NiAl2Cu5 (Pmmm) by DFT (PBEsol) → volume per atom 11.9 Å³ per atom
C9H4Cl3IO (P-1) by r2SCAN+D3(BJ) (remark: doubtful) → hole conductivity effective mass (directional harmonic mean) 2.463 mₑ
C10H9IN2O (P-1) by r2SCAN+D3(BJ) → volume per atom 10.7 Å³ per atom
MnZnS2 (P3m1), spins alternating (0001) planes by DFT-LDA → magnetic moment per atom 0.00 μ_B/atom